Simulation summary

crystal  case  functional  remark  result
α-quartz SiO2(10-10) with a vicinal silanol density of 7.6 nm⁻²  etch step (*O)3Si(OH) + HF(g) + NH3(g) → (*O)2SiF(OH) + *OH + NH3(g) (HF breaking the Si-O back bond, with NH3 as the proton's relay), simulation box with 1.31 nm² in-plane area  HSE06-D3(BJ)//r2SCAN+rVV10 with a CCSD(T) cluster correction  r2SCAN+rVV10 missed its lab check on barriers; a higher saddle may lie on the way; a proton is already shared or passed in the adsorbed state  activation energy Ea with respect to the adsorbed reactant state 1.91 eV
H-terminated Si(100)-(2×1) with one H per dimer atom  reaction Si-H* + SiH2Me2 → Si-SiHMe2* + H2 (ligand exchange on a hydrogen-ended surface), simulation box cross-sectional area: 1.18 nm2  RPBE//r2SCAN+rVV10  not checked against measurements  reaction barrier with respect to the adsorbed initial state 2.40 eV; transition-state energy relative to the separated reactants 2.63 eV; ΔE‡_rev (adsorbed products → TS) 2.47 eV; overall energy barrier including desorption (largest rise from any state to a subsequent one) 2.63 eV